DFT results

Calculations on the GaAs(110) surface carrying 3.0 adsorbed hydrogen atoms per nm², with no adsorbates beforehand (1.35 nm² supercell) with r²SCAN+rVV10 (remark: this method missed its lab check on level shifts) yield a change in the vacuum level from the unmodified surface, with potentials aligned deep in the slab of -0.09 eV.
Calculations on a Zr atom (in C6H18N3Zr; bonded to 3 N, and to 2 O of the surface) of the adsorbed product of the step O-Zr(NEtMe)3* + NH3 → O-Zr(NH2)(NEtMe)2* + HNEtMe (earlier: Zr(NEtMe)4 binds at O-H and loses NEtMe as HNEtMe) on low-cristobalite SiO₂ (101) facet terminated by single silanols at 4.9/nm² (adsorbate coverage of 0.61 per nm²) with r²SCAN+rVV10 (remark: the product may have lower forms) yield a shortest Zr-N bond distance of 2.03 Å, a d_max(Zr–N) of 2.13 Å, a d_min(Zr_ads–O_surf) of 2.00 Å, a longest adsorbate–surface Zr–O bond of 2.56 Å and a height along the surface normal, measured from the adsorbate-free slab's topmost heavy atom of 1.4 Å.
Calculations on Mo on Zn's site in wurtzite ZnO (P63mc) (charge +2, spin 1, about C3v symmetry, nucleus: O with 3 Zn at 1.97 Å and 1 Mo at 2.19 Å, 2.19 Å from the atom with the most spin) with DD-PBE0 on HSE06 geometries yield an isotropic hyperfine parameter a for ¹⁷O of 1.66 MHz, an axial component of the ¹⁷O hyperfine tensor, (A∥ − A_iso)/2 of 1.35 MHz, a nuclear quadrupole coupling constant of ¹⁷O of 0.30 MHz and a Voronoi spin population of the atom of 0.034 electrons.
With r²SCAN on r²SCAN+rVV10 geometries, we obtain for a surface Ti atom (bonded to 8 Si, and to Cl and W of the adsorbate; level with the adsorbate-free surface's top heavy atom; one of 2 alike) beside reacted WCl5 (split into Cl4W (on Si and Ti) and Cl (on Ti)) on TiSi₂(001) (Strukturbericht C54, clean surface) (adsorbate coverage of 0.64 per nm²) (remark: the thin slab distorts; the surface is metastable, as it has a lower form; other products may be lower) a Q_Bader of Ti (ground state) of 1.33 e and a Bader charge on Ti in the core-hole state, including the charge of the hole of 0.95 e.
With LAK on r²SCAN geometries, we obtain for a Zn atom (neighbours O at 1.94, 2.07 and 2.08 Å; nearest metal In at 2.82 Å; 1.66 Å from the defect) with the most spin in its sphere at an O vacancy with one H 3.0 Å away (charge 0; as H on metal; the missing O was bonded to 1 In, 1 Ga and 1 Zn; the metals nearest to the vacant site are Zn at 1.7 Å, In at 2.1 Å, Ga at 2.5 Å, Zn at 3.2 Å and Zn at 3.5 Å) in non-crystalline InGaZnO₄ formed by cooling at 270 kelvin per picosecond (remark: not checked against measurements; a learned potential made the glass; the isotropic part lacks core polarization; this form is never the stable one in HSE06) an isotropic value of the ⁶⁷Zn hyperfine A tensor of 406 MHz, a ⁶⁷Zn hyperfine coupling Axx (smallest-magnitude principal value) of 395 MHz, a principal value of A(⁶⁷Zn) with the second-largest magnitude of 396 MHz and a largest-magnitude principal component of the zinc-67 hyperfine interaction of 428 MHz.
Calculations on adsorbed O₃ on bare Cu(110) (intact molecule, surface coverage 0.93 nm^-2) with r²SCAN+rVV10 (remark: at best metastable, as a reacted form is lower in r2SCAN+rVV10) yield a deformation energy of the substrate of 0.17 eV, an adsorbate contribution to the deformation energy of 1.23 eV, an interaction energy of the deformed adsorbate and surface of -5.19 eV, an E_ads,nl (nonlocal dispersion part of the adsorption energy) of -0.22 eV, a zero-point energy change upon adsorption (ΔZPE) of 0.01 eV and a maximum harmonic frequency of the adsorbate of 798 cm⁻¹.
Calculations on a freestanding 0.79 nm (001) film of tetragonal ditungsten nitride (I4₁/amd) (12 atomic layers thick, W surface and N subsurface layers on each side, 0.14 Å apart before relaxation) with RPBE on rescaled r²SCAN geometries (remark: this method missed its lab check on elements' work functions) yield a work function of 3.70 eV.
With r²SCAN+rVV10 with HSE06 band edges, we obtain for As in an interstitial position (Asᵢ) in tetragonal ZnMgSe₂ (P-4m2) (atomically ordered alloy, growth limit most favourable to defect formation, arsenic chemical potential of 0 eV measured from the element) (remark: a lower state may be missing; not checked against measurements) a formation energy in the +1 charge state with the Fermi level at the valence band maximum of 1.32 eV, a formation energy in the 0 charge state with the Fermi level at the valence band maximum of 2.87 eV, a formation energy in the -1 charge state with the Fermi level at the valence band maximum of 4.85 eV, a formation energy in the -2 charge state with the Fermi level at the valence band maximum of 8.59 eV and a formation energy ΔEf with the Fermi level at the center of the bandgap of 2.79 eV.
Calculations on an O atom (bonded to 2 In and 2 Ga; 2.65 Å from the defect) at an O vacancy with one H 4.3 Å away (charge -1; as H on metal; the missing O was bonded to 1 In and 2 Ga; the metals nearest to the vacant site are Ga at 1.6 Å, Ga at 1.7 Å, In at 1.8 Å, Ga at 2.7 Å and Ga at 4.2 Å) in amorphous In-Ga oxide (In:Ga = 1:1) with r2SCAN (remark: not checked against measurements; a learned potential made the glass; metals trap two of the electrons, and in HSE06 such forms are almost never as stable as charge +1; without the cell's charged background, about 0.2 eV higher per unit of positive charge; with the core hole its sign may differ) yield an initial-state O 1s core-level binding energy shift relative to the O average in the defect-free film of 0.72 eV and an initial-state oxygen 1s core-electron binding energy minus that of the same atom without the defect of 0.04 eV.
With PBEsol, we obtain for interstitial B at the coincidence interface of Al-terminated θ-CuAl2(001) with Ti(0001) (one impurity atom per 1.08 nm², near-coincidence match of 3:15 surface cells, in-plane rotation 15°, misfit accommodated by straining the titanium 0.1% and -3.6%) (remark: the same calculation in r2SCAN missed its lab check; an idealized interface, with no sites tried inside the Ti; the partner has distorted; may depend strongly on the coverage; the interface was relaxed in a higher electronic state; a lower, rearranged form isn't counted; the conductor would break within itself first; the fracture surfaces are metastable) a ΔW_sep per solute atom (Rice-Wang), solute on the Ti fracture surface, negative for embrittlement of 0.64 eV.
Calculations on an O atom (bonded to 4 In; 3.51 Å from the defect) at an O vacancy holding two H (charge +2; as one H on metal and a hydroxyl; the missing O was bonded to 2 In and 1 Ga; nearest metals Ga at 1.8 Å, In at 2.3 Å, In at 2.4 Å, Zn at 3.4 Å and Zn at 3.7 Å) in In-Ga-Zn oxide (amorphous, 5:1:6 metal atomic ratio) with HSE06 on r²SCAN geometries (remark: such values missed their lab check; a learned potential made the glass) yield a ¹⁷O quadrupole coupling C_Q (eQV_zz/h) of 2.96 MHz.
With HSE06, we obtain for the Pt-H pair (Pt_Si–Hᵢ) in diamond cubic elemental silicon (global-minimum configuration found for each charge state) a formation enthalpy change ΔHf of the defect (q = +1, EF = E_VBM) at -1.5% hydrostatic volumetric strain of 9 meV, a formation enthalpy change ΔHf of the defect (q = +1, EF = E_VBM) at +1.5% hydrostatic volumetric strain of -9 meV, a formation energy relative to the unstrained crystal at -2% biaxial strain in the (001) plane, most stable orientation, defect charge +1, Fermi energy at the valence band edge of -38 meV, a formation energy relative to the unstrained crystal at +2% biaxial strain in the (001) plane, most stable orientation, defect charge +1, Fermi energy at the valence band edge of -20 meV, a strain-induced shift in formation energy for the lowest-energy defect orientation, uniaxial stress along [110], -1% strain, q = +1, EF = E_VBM of 38 meV and a strain-induced shift in formation energy for the lowest-energy defect orientation, uniaxial stress along [110], +1% strain, q = +1, EF = E_VBM of -74 meV.
Calculations on a free-standing (101) film of 8 cation layers cut from polar orthorhombic (Pca21) ZrO2 (polar axis c, with 1 × (3 O replaced by 2 N) on each face per 37 Å² cell, faces named by its polarization as cut) with HSE06 on r²SCAN+rVV10 geometries (remark: not checked against measurements; the film left that phase as it relaxed, and what it became depends on the search) yield a ΔE_vac (P+ surface minus P− surface) of 0.01 eV.
With r²SCAN with HSE06 band edges, we obtain for Ag in an interstitial position (Agᵢ) in C-type scandium sesquioxide (remark: a lower state may be missing; less sure for a partly filled d or f shell; an unsure finite-size correction; the host's gap may be too narrow) a (+3/+2) CTL above the VBM of 0.80 eV and a (+3/+2) CTL below the CBM of 4.90 eV.
With LAK ΔSCF on r²SCAN geometries, we obtain for a Zn atom (with a share of the trapped electrons; neighbours O at 2.01, 2.04 and 2.09 Å; nearest metal In at 2.84 Å; 1.75 Å from the defect) at an O vacancy holding one H (charge -1; as H on metal; the missing O was bonded to 2 In and 2 Zn; nearest metals Zn at 1.8 Å, In at 1.8 Å, Zn at 2.3 Å, In at 2.3 Å and Zn at 3.3 Å) in amorphous InZnO_x (In/Zn = 2/1) (remark: not checked against measurements; a learned potential made the glass; the structure isn't a minimum in HSE06; it may ionize in a larger cell; metals trap two of the electrons, and in HSE06 such forms are almost never as stable as charge +1; without the cell's charged background, about 0.2 eV higher per unit of positive charge) a Zn 2p XPS binding energy shift vs. the mean over Zn atoms in the defect-free film of -0.20 eV.
With PBEsol on HSE06 geometries, we obtain for the Al-Ca pair (AlGa–CaGa) in wurtzite gallium mononitride (charge 0, spin 1/2, about C1 symmetry, nucleus: N with 3 Ga at 1.96 to 1.98 Å and 1 Ca at 2.26 Å, with the most spin) an isotropic part of the nitrogen-14 hyperfine tensor of 12.7 MHz, an axial part b of the ¹⁴N hyperfine interaction (A∥ = a_iso + 2b) of 18.3 MHz, an e²Qq/h (¹⁴N) of 0.47 MHz and a Voronoi spin population of the atom of 0.397 electrons.